{"formula": "Mg2Cd3S2Se3", "sg": "Cm", "xc": "r²SCAN+SOC", "directional harmonic mean hole mass ⟨1/mh*⟩⁻¹ [m_e]": 0.447}
{"formula": "RuNiAl12", "sg": "#38", "case": "neutral native Ni interstitial (Ni_i), 28-atom cell", "xc": "r2SCAN", "electronic density of states near the Fermi level (within about 0.4 eV) [states/eV per atom]": 0.365}
{"formula": "pyrite-type SiN2 (110) surface", "case": "6.3 Å film", "xc": "WC", "E_vac − E_VBM [eV]": 5.5}
{"formula": "titanite-type CaGe2O5", "sg": "#15", "xc": "r²SCANh", "computed largest Eg near the Fermi energy [eV]": 4.375, "computed energy gap between occupied and unoccupied states [eV]": 4.375}
{"formula": "Hf3TiS4Se4", "case": "P-for-S substitution (P_S) (site 4 of 4) in a sheet, 1 in 12", "xc": "HSE06", "computed largest Eg near the Fermi energy [eV]": 0.976, "computed energy gap between occupied and unoccupied states [eV]": 0.000}
{"formula": "LaAlGe", "case": "(110) film, about 8 Å thick, with Ga for the outermost Al", "xc": "vdW-DF-cx", "work function Φ [eV]": 3.3}
{"formula": "MgHg2Zn2Se5 (100) surface", "sg": "#119", "case": "4.2 Å film", "xc": "HISS", "remark": "doubtful: it includes the strain energy of another functional's geometry", "E_surf [J/m2]": 0.3}
{"formula": "Ba2NiPtGe6", "sg": "#38", "xc": "r2SCAN", "electronic density of states near the Fermi level (within about 0.4 eV) [states/eV per atom]": 0.347, "mixing enthalpy with respect to I4mm BaNiGe3 and I4mm BaPtGe3 [meV per atom]": -0.764}
{"formula": "Sc4RuZnGa2", "sg": "#166", "case": "Au-for-Ru substitution (Au_Ru), 1 in 4", "xc": "r2SCAN", "substitutional energy [eV]": -0.4}
{"formula": "Mg2YCu9", "sg": "#166", "case": "Au-for-Cu substitution (Au_Cu) (site 1 of 3), 3.7% Au", "xc": "HSE06", "electronic density of states near the Fermi level (within about 0.4 eV) [states/eV per atom]": 0.342}
{"formula": "Hf2ZrNi2Si3", "sg": "#12", "xc": "TM", "remark": "doubtful: it includes the strain energy of another functional's geometry", "E_form [eV per atom]": -1.0}
{"formula": "YZr2Ga9", "sg": "#123", "case": "Ti-for-Zr substitution (Ti_Zr), 1 in 4", "xc": "r²SCAN+D3(BJ)", "electronic density of states near the Fermi level (within about 0.4 eV) [states/eV per atom]": 0.372}